Simulation summary

MACE-MPA-0 (machine-learned potential) run on rhombohedral Y₂ScAlN₄ (R-3m) finished: formation energy = -1.54 eV per atom
PET-OMat-S+D3(BJ) (machine-learned potential) run on Al4TeSe2S (P3m1) finished: formation energy = -0.58 eV per atom
PBEsol run on chalcopyrite lithium aluminum telluride finished: hole mass (harmonic mean over directions) = 0.396 m_e, shear modulus (Hill average) = 12.48 GPa, Young's modulus (Hill average) = 32.85 GPa, elastic constant C11 = 41.48 GPa, elastic constant C12 = 20.15 GPa
r2SCAN run on rhombohedral Sr₂CaGa₃Ge₃H₃ (R3) (remark: without LO-TO splitting) finished: highest zone-center phonon = 1221 cm⁻¹
r2SCAN run on monoclinic SnSi₂C₃ (Cm), biaxial ε∥ = +0.75%, (001) plane finished: hole mass (harmonic mean over directions) = 0.434 m_e
HSE06 run on Lu2F3Cl3 (P-6m2) finished: calculated smallest direct gap = 5.990 eV
HSE06@PBE run on orthorhombic SnBr₂ (tin(II) bromide) (Pnma) finished: calculated smallest direct gap = 3.093 eV; vs observed: band gap 3.4 eV
PBE run on CaAl2ZrO6 (P4/mmm) finished: volume = 10.1 Å³ per atom
PBEsol run on trigonal GaAl₂Sb₃ (P3m1) finished: calculated band gap = 0.48 eV
PBE run on WMoTe4, sheet finished: electron affinity = 3.73 eV
PBEsol run on orthorhombic IrPtGe₂ (Pmc2₁), biaxial ε∥ = -3.6%, (010) plane finished: density of states within about 0.2 eV of the Fermi level = 0.161 states/eV per atom
PBE run on rhombohedral LaGaSe₃ (R3c) finished: formation energy = -1.16 eV per atom
PBE run on monoclinic Al₆AsP₂Sb₃ (Cm), [001] axis strained by +1.6%, remaining dimensions unchanged finished: hole mass (harmonic mean over directions) = 0.202 m_e, energy relative to the unstrained cell = 2.360 meV/atom, uniaxial stress, positive in tension = 1.807 GPa
PBE run on monoclinic Na₂CoRuO₄ (C2/m) finished: volume = 10.8 Å³ per atom
r²SCAN0 run on tetragonal CsNaNb₂O₆ (P4/mmm) finished: calculated smallest direct gap = 3.628 eV
LDA run on monoclinic Hg₂SSe (Cm), biaxial ε∥ = +1.6%, (010) plane finished: volume = 26.8 Å³ per atom